DFT results

Formula, System, Functional, Remark, ε∞ (E ⊥ c), "Extraordinary component of the high-frequency dielectric tensor, E ∥ c"
"wurtzite Al0.75Sc0.25N with C and O substituting for 2.08% and 2.08% of the anions, respectively", "zero stress, one Al36Sc12CN46O special quasirandom structure (SQS)", GGA-PBEsol, the same calculation in r2SCAN+rVV10 missed its lab check, 5.22, 5.61
wurtzite GaN doped with 33.3% Y on the cation sites, "(0001) epitaxial film, -3% biaxial strain, alloy modeled by one Ga32Y16N48 SQS", DFT-LDA, the same calculation in r2SCAN+rVV10 missed its lab check, 6.46, 6.56
wurtzite Al0.75Sc0.25N with Si on 2.08% of the cation sites and C on 2.08% of the anion sites, "stress-free, one quasi-random Al35Sc12SiCN47 cell", r²SCAN, the same calculation in r2SCAN+rVV10 missed its lab check, 4.83, 5.07
wurtzite GaN co-doped with Ca (4.17% of cation sites) and Ti (4.17% of cation sites), "zero stress, one Ga44Ca2Ti2N48 special quasirandom structure (SQS)", GGA-PBEsol, the same calculation in r2SCAN+rVV10 missed its lab check, 6.04, 6.25
wurtzite GaN co-doped with Mg (8.33% of cation sites) and Zr (8.33% of cation sites), "(0001) epitaxial film, -2% biaxial strain, alloy modeled by one Ga40Mg4Zr4N48 SQS", DFT-LDA, the same calculation in r2SCAN+rVV10 missed its lab check, 5.84, 6.16
wurtzite GaN co-doped with Sr (25% of cation sites) and Zr (25% of cation sites), "zero stress, one Ga24Sr12Zr12N48 special quasirandom structure (SQS)", r²SCAN, the same calculation in r2SCAN+rVV10 missed its lab check, 6.21, 6.21
"columnar-ordered Sc-substituted wurtzite AlN (Sc on 33.3% of cation sites, filled columns parallel to the c axis)", "Al32Sc16N48 periodic cell, no epitaxial constraint, relaxed lattice", r2SCAN+rVV10, this method missed its lab check, 4.99, 5.17
"wurtzite AlN with Sc on 25% of the cation sites, with the dopants filling adjacent basal planes in turn", "stress-free, Al36Sc12N48 cell", GGA-PBEsol, the same calculation in r2SCAN+rVV10 missed its lab check, 5.36, 5.35
Mg/Zr co-substituted wurtzite-type AlN with cation fractions x_Mg = 12.5% and x_Zr = 12.5% and the dopants segregated into completely filled [0001] columns, "Al36Mg6Zr6N48 periodic cell, no epitaxial constraint, relaxed lattice", r2SCAN+rVV10, this method missed its lab check, 4.70, 4.90
wurtzite AlN doped with 16.7% Gd on the cation sites, "(0001) epitaxial film, +2% biaxial strain, alloy modeled by one Al40Gd8N48 SQS", GGA-PBEsol, the same calculation in r2SCAN+rVV10 missed its lab check, 5.31, 5.46
wurtzite AlN doped with 33.3% La on the cation sites, "(0001) epitaxial film, -1% biaxial strain, alloy modeled by one Al32La16N48 SQS", DFT-LDA, the same calculation in r2SCAN+rVV10 missed its lab check, 6.69, 6.65
"wurtzite AlN doped with Zr (6.25% of cation sites), charge-compensated by cation vacancies (2.08% of cation sites)", "zero stress, one Al44Zr3N48 special quasirandom structure (SQS)", r²SCAN, the same calculation in r2SCAN+rVV10 missed its lab check, 4.43, 4.65
wurtzite AlN co-doped with Zn (12.5% of cation sites) and Zr (12.5% of cation sites), "zero stress, one Al36Zn6Zr6N48 special quasirandom structure (SQS)", r²SCAN, the same calculation in r2SCAN+rVV10 missed its lab check, 4.94, 5.19
boron-doped wurtzite AlN (25% of cation sites) with dopants only in alternate basal planes, "Al36B12N48 periodic cell, no epitaxial constraint, relaxed lattice", DFT-LDA, the same calculation in r2SCAN+rVV10 missed its lab check, 4.71, 4.83
wurtzite GaN with Er on 33.3% of the cation sites, "stress-free, one quasi-random Ga32Er16N48 cell", GGA-PBEsol, the same calculation in r2SCAN+rVV10 missed its lab check, 6.48, 6.61
"Al0.75Sc0.25N (wurtzite), O content 6.25% of anion sites, compensating cation vacancies 2.08% of cation sites", "(0001) epitaxial film, -3% biaxial strain, alloy modeled by one Al35Sc12N45O3 SQS", r2SCAN+rVV10, this method missed its lab check, 4.64, 4.80
wurtzite AlN co-doped with Zn (8.33% of cation sites) and Ta (4.17% of cation sites), "zero stress, one Al42Zn4Ta2N48 special quasirandom structure (SQS)", r²SCAN, the same calculation in r2SCAN+rVV10 missed its lab check, 4.49, 4.69
wurtzite-type AlN doped with magnesium on 4.17% of the cation sites and oxygen on 4.17% of the anion sites, "zero stress, one Al46Mg2N46O2 special quasirandom structure (SQS)", DFT-LDA, the same calculation in r2SCAN+rVV10 missed its lab check, 4.40, 4.61
wurtzite AlN doped with 16.7% Sc on the cation sites, "(0001) epitaxial film, -1% biaxial strain, alloy modeled by one Al40Sc8N48 SQS", r²SCAN, the same calculation in r2SCAN+rVV10 missed its lab check, 4.56, 4.78
wurtzite Al0.75Sc0.25N with Zr on 6.25% of the cation sites and compensating vacancies on 2.08% of the cation sites, "(0001) film at +3% biaxial strain, one quasi-random Al32Sc12Zr3N48 cell", DFT-LDA, the same calculation in r2SCAN+rVV10 missed its lab check, 5.53, 6.02
wurtzite ZnO with Sr on 16.7% of the cation sites, "stress-free, one quasi-random Zn40Sr8O48 cell", GGA-PBEsol, the same calculation in r2SCAN+rVV10 missed its lab check, 4.73, 4.78
wurtzite GaN co-doped with Li (4.17% of cation sites) and Si (8.33% of cation sites), "zero stress, one Ga42Si4Li2N48 special quasirandom structure (SQS)", GGA-PBEsol, the same calculation in r2SCAN+rVV10 missed its lab check, 5.70, 5.88
wurtzite GaN doped with 33.3% La on the cation sites, "(0001) epitaxial film, +2% biaxial strain, alloy modeled by one Ga32La16N48 SQS", DFT-LDA, the same calculation in r2SCAN+rVV10 missed its lab check, 7.58, 7.41
wurtzite AlN co-doped with Mg (16.7% of cation sites) and Ti (16.7% of cation sites), "zero stress, one Al32Mg8Ti8N48 special quasirandom structure (SQS)", GGA-PBEsol, the same calculation in r2SCAN+rVV10 missed its lab check, 5.41, 5.80
wurtzite AlN co-doped with Zn (16.7% of cation sites) and Hf (16.7% of cation sites), "(0001) epitaxial film, +3% biaxial strain, alloy modeled by one Al32Zn8Hf8N48 SQS", r2SCAN+rVV10, this method missed its lab check, 5.12, 5.35
wurtzite AlN doped with 41.7% Sc on the cation sites, "(0001) epitaxial film, -2% biaxial strain, alloy modeled by one Al28Sc20N48 SQS", r2SCAN+rVV10, this method missed its lab check, 5.12, 5.34
wurtzite AlN co-doped with Zn (16.7% of cation sites) and Zr (16.7% of cation sites), "(0001) epitaxial film, -1% biaxial strain, alloy modeled by one Al32Zn8Zr8N48 SQS", r²SCAN, the same calculation in r2SCAN+rVV10 missed its lab check, 5.21, 5.40
wurtzite GaN doped with 8.33% Gd on the cation sites, "(0001) epitaxial film, +2% biaxial strain, alloy modeled by one Ga44Gd4N48 SQS", DFT-LDA, the same calculation in r2SCAN+rVV10 missed its lab check, 6.15, 6.17
wurtzite GaN doped with 33.3% Yb on the cation sites, "zero stress, one Ga32Yb16N48 special quasirandom structure (SQS)", r²SCAN, the same calculation in r2SCAN+rVV10 missed its lab check, 5.79, 5.91
wurtzite AlN with Be on 18.8% of the cation sites and compensating vacancies on 6.25% of the N sites, "stress-free, one quasi-random Al39Be9N45 cell", GGA-PBEsol, the same calculation in r2SCAN+rVV10 missed its lab check, 4.53, 4.77
"columnar-ordered Y-substituted wurtzite AlN (Y on 8.33% of cation sites, filled columns parallel to the c axis)", "Al44Y4N48 periodic cell, no epitaxial constraint, relaxed lattice", HSE, the same calculation in r2SCAN+rVV10 missed its lab check, 4.37, 4.46
wurtzite GaN co-doped with Ca (8.33% of cation sites) and Hf (8.33% of cation sites), "(0001) epitaxial film, +2% biaxial strain, alloy modeled by one Ga40Ca4Hf4N48 SQS", DFT-LDA, the same calculation in r2SCAN+rVV10 missed its lab check, 6.15, 6.26